PBEsol ΔSCF on r2SCAN+rVV10 geometries gives an O atom (bonded to C and Hf; one of 3 alike) of intact adsorbed Hf(OMe)4 on amorphous SiO2 bearing 4.1 fluorine atoms per square nanometer (coverage 0.69 × 10¹⁴ cm⁻²) (remark: its lab check passed, but had no case like this; one small patch, and a learned potential made the glass; the surface is metastable, as it has a lower form; at best metastable, as a reacted form is lower) an O 1s binding energy (referenced to the vacuum level of the adsorbate-free surface, calibrated to one measured line) of 537.67 eV and an O 1s CLS relative to the substrate component of -1.10 eV. r2SCAN ΔSCF on r2SCAN+rVV10 geometries gives an O atom (bonded to Mo; accepting an H bond from N; one of 2 alike) of intact adsorbed MoO2Cl2 on NH2/H-terminated GaN(10-10) (one NH2 on each top-layer Ga, one H on each top-layer N) (coverage 1.01 × 10¹⁴ cm⁻²) (remark: its lab check passed, but had no case like this; less sure, as electrons probably drifted into a level that the hole pulls down) an O 1s binding energy (referenced to the vacuum level of the adsorbate-free surface, calibrated to one measured line) of 534.77 eV. r2SCAN ΔSCF on r2SCAN+rVV10 geometries gives an O atom (in C5H7O2; bonded to C, and to Hf of the surface) of reacted acetylacetone (enol) (split into C5H7O2 (on Hf) and H (on O)) on hydroxylated monoclinic HfO2(-111), with 2.3 terminal OH, 2.3 bridging OH and 2.3 H2O per nm² (coverage 0.76 per nm²) (remark: its lab check passed, but had no case like this; other products may be lower) an O 1s binding energy (referenced to the vacuum level of the adsorbate-free surface, calibrated to one measured line) of 536.39 eV, an O 1s CLS relative to the substrate component of 1.65 eV, an initial-state term of ΔEB(O 1s) relative to the substrate line of 0.92 eV and a final-state contribution to the O 1s core-level shift relative to the substrate peak of 0.73 eV. r2SCAN ΔSCF on r2SCAN+rVV10 geometries predicts that an O atom (in C5H7O2; bonded to C, and to Ti of the surface; one of 2 alike) of reacted acetylacetone (enol) (split into C5H7O2 (on Ti) and H (on O)) on pristine (110) facet of rutile-type TiO2 (coverage 0.87 × 10¹⁴ cm⁻²) (remark: other products may be lower) has an O 1s binding energy (referenced to the vacuum level of the adsorbate-free surface, calibrated to one measured line) of 537.46 eV, an O 1s CLS relative to the substrate component of 1.40 eV, an initial-state term of ΔEB(O 1s) relative to the substrate line of 0.45 eV and a final-state contribution to the O 1s core-level shift relative to the substrate peak of 0.95 eV.